Compound, Case, Functional, Remark, Bader charge of the Zr atom [e], Total Bader charge of the ligands [e], Outward displacement of the Zr atom [Å], Length of the Zr atom's shortest bond to the surface [Å], Number of the Zr atom's remaining bonds to the surface
bare monoclinic ZrO2(-111), "top Zr atom (originally bonded to 6 O) carrying 4 tfac (the surface has 4 H on its O atoms; tfac = trifluoroacetylacetonate), 1.33 nm² cell", r2SCAN+rVV10, a state may be metastable; crowded by its periodic images, 2.73, -3.17, 1.97, 1.93, 2
β-ZrF4(100) with one added ZrF4 unit, "added Zr atom (originally bonded to 6 F) carrying 4 hfac (the surface has 4 F fewer), 1.54 nm² cell", r2SCAN+rVV10, a state may be metastable; crowded by its periodic images, 2.82, -2.69, 1.14, 2.18, 2
β-ZrF4(100) decorated with a single ZrF4 unit, "added Zr atom (originally bonded to 6 F) carrying 1 TMEDA (TMEDA = tetramethylethylenediamine), 1.54 nm² cell", r2SCAN+rVV10, -, 2.79, 0.30, 0.06, 2.03, 4